Computed values

crystal, system, method, remark, segregation energy from the film's middle (negative if favorable) [eV per Ce]
"free-standing Hf0.5Zr0.5O2 slab (parent phase: polar orthorhombic Pca21, orientation: (100), cation layers: 6)", "polar axis c, Hf and Zr in alternate planes, 1×2 cell, bare, doped with 1 Ce for Hf per 51 Å² cell, dopants in the second cation layer at the face with the lower vacuum level before doping", LDA on r²SCAN+rVV10 geometries, the same calculation in r2SCAN+rVV10 missed its lab check, -0.068